Task: estimate the r²SCAN result for Li5B6C6 (P-31m).
Answer: volume per atom 8.0 Å3/atom

Q: What does RPBE give for the (001) surface of NiCu4Zn (C2) (remark: relaxed again to a volume 8% larger than its try's)?
A: The ΔE_H (RPBE) is -0.12 eV.

Task: estimate the r²SCAN result for Ti$_{6}$TaSnO (Pmn2$_{1}$, #31).
Answer: volume per atom 16.0 Å3/atom

Task: estimate the r2SCAN+U result for ZnMo$_{2}$O$_{4}$ (C2/m, #12).
Answer: max. atomic moment 1.86 μ_B, magnetic polarization J 0.00 T and magnetic energy difference ΔE = E$_{other}$ − E$_{FM}$ (lowest-energy other order) -116 meV per magnetic atom

Q: What does r²SCAN give for Pd$_{5}$Tl$_{3}$ (Pmma, #51)?
A: The bulk elastic modulus is 117 GPa.

Task: estimate the r2SCAN+rVV10 result for Ba$_{3}$SnS (Pnma, #62).
Answer: bulk elastic modulus 30 GPa

Task: estimate the G0W0 from r2SCAN result for InGeAsO$_{6}$ (P321, #150).
Answer: bandgap calculated with G0W0 4.29 eV

Q: What does r²SCAN give for CeZr$_{2}$N$_{4}$ (Pnma, #62)?
A: The volume per atom is 13.0 Å3/atom.

Task: estimate the r²SCAN result for Ni$_{3}$Ga$_{2}$Al$_{2}$ (I4/mmm, #139).
Answer: calculated band gap E$_{g}$ 0.00 eV

Q: What does r²SCAN give for CsLuSc2Zr2N6 (P-3m1)?
A: The shear modulus of elasticity is 97 GPa and the Young's modulus (Y) is 243 GPa.

Task: estimate the PBEsol result for Hf5Os6Ga2 (I4/mmm).
Answer: calculated density 17.22 g/cm3, formation energy with respect to competing phases -4 meV per atom and DOS at E$_{F}$ 0.10 per eV per atom

Task: estimate the r2SCAN+rVV10 result for SnO$_{2}$(10$\bar{1}$) (P2$_{1}$/c, #14).
Answer: E$_{surf}$ 1.82 J/m²

Q: What does the study of adsorption in HSE06 (starting from r2SCAN's structures) give for the (001) surface of Ca4Cd3ZnHf8O24 (P-1)?
A: The ΔE_F* (HSE06) is 2.47 eV.

Q: What does PBEsol give for Hf$_{2}$ReZn (Fm$\bar{3}$m, #225)?
A: The volume per atom is 17.3 Å3/atom.

Task: estimate the HSE06 result for Al$_{2}$BiSb (I$\bar{4}$2d, #122).
Answer: calculated band gap E$_{g}$ 1.27 eV

Q: What does r²SCAN give for LaReBeB$_{3}$(010) (Cmmm, #65)?
A: The E$_{surf}$ is 2.07 J/m².